First-principles data

* InGaZnO4 in P2/m, No. 10, Ga(i) center, Ga and Zn ordered in rows, charge +3, atom: Zn with 5 O at 1.89 to 2.28 Å, 2 Ga at 2.61 to 2.62 Å and 3 In at 2.70 to 2.75 Å, part of the defect: HSE06 ΔSCF on r2SCAN geometries (remark: such values missed their lab check, which had only other elements; metastable, as the same atoms form a lower defect) core-level Zn 2p binding-energy shift (relative to the perfect crystal) 2.03 eV
* amorphous In-Ga-Zn oxide (In:Ga:Zn = 4:2:3), Zn atom (with a share of the trapped electrons; neighbours O at 1.86, 2.00 and 2.21 Å; nearest metal In at 2.60 Å; 1.64 Å from the defect) at an O vacancy holding one H (charge -1; as H on metal; the missing O was bonded to 1 In, 1 Ga and 2 Zn; nearest metals Zn at 1.6 Å, In at 2.0 Å, In at 2.2 Å, Zn at 2.3 Å and Ga at 3.0 Å): r2SCAN ΔSCF (remark: not checked against measurements; a learned potential made the glass; it may ionize in a larger cell; metals trap two of the electrons, and in HSE06 such forms are almost never as stable as charge +1; without the cell's charged background, about 0.2 eV higher per unit of positive charge) core-level Zn 2p binding-energy shift (relative to its element's mean in the defect-free film) 0.18 eV
* a-HfO2/a-InGaZn4O7 stack, Zn atom (bonded to 4 O at 1.97 to 2.07 Å; 6.1 Å into the amorphous InGaZn4O7 from the interface) in a stack: r2SCAN ΔSCF on HSE06 geometries (remark: atoms' shifts narrowly missed their lab check; one small model of the interface) core-level Zn 2p binding-energy shift (relative to the mean line inside the amorphous InGaZn4O7) 0.31 eV
* a-Al2O3/a-InGaZn4O7 stack, Zn atom (bonded to 3 O at 1.95 to 2.07 Å; 2.0 Å from the defect's centre; 1.1 Å into the amorphous InGaZn4O7 from the interface) at N on O's site with added H (charge 0; 1.7 Å into the amorphous InGaZn4O7 from the interface) in a stack: PBEsol ΔSCF on HSE06 geometries (remark: atoms' shifts narrowly missed their lab check; one small model of the interface; a lower structure may be missing) core-level Zn 2p binding-energy shift (relative to the same atom without the defect) 0.25 eV, initial-state part of the Zn 2p shift (relative to the same atom without the defect) 0.35 eV, final-state (screening) part of the Zn 2p shift (relative to the same atom without the defect) -0.10 eV
* a-In–Ga–Zn–O with cation ratio In:Ga:Zn = 5:1:3, metal with a share of the trapped electrons at an O vacancy (charge 0): LAK ΔSCF on r2SCAN geometries (remark: not checked against measurements; a learned potential made the glass; some sites may ionize in a larger cell) core-level Zn 2p binding-energy shift (relative to its element's mean in the defect-free film, mean over 5 sites where that is Zn) 0.05 eV, core-level Zn 2p binding-energy shift (relative to its element's mean in the defect-free film, lowest of 5 sites where that is Zn) -0.21 eV, core-level Zn 2p binding-energy shift (relative to its element's mean in the defect-free film, highest of 5 sites where that is Zn) 0.21 eV, scatter (1σ) of the core-level Zn 2p binding-energy shift (over 5 sites where that is Zn) 0.16 eV
* a-HfO2/a-InGaZnO4 stack, Zn atom (bonded to 4 O at 1.87 to 2.11 Å; 4.0 Å from the defect's centre; 1.3 Å into the amorphous HfO2 from the interface) at an O vacancy with added F (charge +1; 0.8 Å into the amorphous InGaZnO4 from the interface) in a stack: PBEsol ΔSCF on HSE06 geometries (remark: atoms' shifts narrowly missed their lab check; one small model of the interface; includes a wider rearrangement of the stack; atoms move off their sites; the band offset between the layers probably has the wrong sign) core-level Zn 2p binding-energy shift (relative to the mean line inside the amorphous InGaZnO4 without the defect) -0.09 eV, initial-state part of the Zn 2p shift (relative to the mean line inside the amorphous InGaZnO4 without the defect) 0.00 eV, final-state (screening) part of the Zn 2p shift (relative to the mean line inside the amorphous InGaZnO4 without the defect) -0.09 eV
* a-In–Ga–Zn–O with cation ratio In:Ga:Zn = 1:3:2, Zn atom (neighbours O at 1.91, 1.96, 1.97 and 2.11 Å; nearest metal Ga at 3.07 Å; 3.98 Å from the defect) at an O vacancy (charge +2; the missing O was bonded to 2 In, 1 Ga and 1 Zn; nearest metals Ga at 2.1 Å, In at 2.3 Å, Zn at 2.5 Å, In at 2.7 Å and Ga at 3.6 Å): HSE06 ΔSCF on r2SCAN geometries (remark: not checked against measurements; a learned potential made the glass; includes a lasting rearrangement of the glass; without the cell's charged background, about 0.2 eV higher per unit of positive charge) core-level Zn 2p binding-energy shift (relative to its element's mean in the defect-free film) -0.01 eV
* B4 ZnO, Pb(Zn) center, charge +2, atom: Zn with 4 O at 1.93 to 2.07 Å, 3.3 Å from the defect: HSE06 ΔSCF on r2SCAN geometries (remark: such values missed their lab check, which had only other elements) core-level Zn 2p binding-energy shift (relative to the perfect crystal) 1.02 eV
* amorphous Ga-Zn oxide (Ga:Zn = 1:5), Zn atom (neighbours O at 1.91, 1.91 and 1.95 Å; nearest metal Zn at 2.82 Å; 2.28 Å from the defect) at an O vacancy (charge +2; the missing O was bonded to 1 Ga and 2 Zn; nearest metals Zn at 2.3 Å, Zn at 2.6 Å, Zn at 2.7 Å, Zn at 2.7 Å and Ga at 3.1 Å): LAK ΔSCF on r2SCAN geometries (remark: not checked against measurements; a learned potential made the glass; includes a lasting rearrangement of the glass; without the cell's charged background, about 0.2 eV higher per unit of positive charge) core-level Zn 2p binding-energy shift (relative to its element's mean in the defect-free film) 0.55 eV
* a-InZnO (In:Zn = 1:3), Zn atom (neighbours O at 1.90, 1.95, 2.03 and 2.13 Å; nearest metal Zn at 2.71 Å; 2.55 Å from the defect) at interstitial H (charge +1; as a hydroxyl; nearest metals Zn at 2.5 Å, Zn at 2.5 Å, Zn at 2.6 Å, Zn at 2.6 Å and Zn at 2.6 Å): LAK ΔSCF on r2SCAN geometries (remark: not checked against measurements; a learned potential made the glass; includes a lasting rearrangement of the glass; without the cell's charged background, about 0.2 eV higher per unit of positive charge) core-level Zn 2p binding-energy shift (relative to its element's mean in the defect-free film) 0.50 eV
* a-GaZnO (Ga:Zn = 1:2), Zn atom (with a share of the trapped electrons; neighbours O at 1.97, 2.02 and 2.18 Å; nearest metal Zn at 2.45 Å; 1.6 Å from the defect) at an O vacancy holding one H (charge -1; as H on metal; the missing O was bonded to 1 Ga and 3 Zn; nearest metals Zn at 1.5 Å, Zn at 1.6 Å, Zn at 1.8 Å, Zn at 2.0 Å and Zn at 3.3 Å): r2SCAN ΔSCF (remark: not checked against measurements; a learned potential made the glass; metals trap two of the electrons, and in HSE06 such forms are almost never as stable as charge +1; without the cell's charged background, about 0.2 eV higher per unit of positive charge) core-level Zn 2p binding-energy shift (relative to its element's mean in the defect-free film) 0.25 eV
* a-In–Ga–Zn–O with cation ratio In:Ga:Zn = 3:1:2, metal atom (of those within 4 Å) whose 1s level changes most at an O vacancy (charge +2): r2SCAN ΔSCF (remark: not checked against measurements; a learned potential made the glass; without the cell's charged background, about 0.2 eV higher per unit of positive charge; some sites include a lasting rearrangement of the glass) core-level Zn 2p binding-energy shift (relative to its element's mean in the defect-free film, lowest of 9 sites where that is Zn) 0.39 eV, core-level Zn 2p binding-energy shift (relative to its element's mean in the defect-free film, highest of 9 sites where that is Zn) 0.95 eV, core-level Zn 2p binding-energy shift (relative to its element's mean in the defect-free film, mean over the 5 sites where it's bonded to 3 O) 0.70 eV, core-level Zn 2p binding-energy shift (relative to its element's mean in the defect-free film, mean over the 4 sites where it's bonded to 4 O) 0.47 eV